{"compound": "potassium tellurate", "space_group": "I4/mmm", "method": "r2SCAN meta-GGA", "bulk modulus B [GPa]": 78}
{"compound": "La3Zn4Si2", "space_group": "P-62m", "system": "with the lattice vectors of Sc3Zn4Si2", "method": "DFT (PBEsol)", "bulk modulus B [GPa]": 180}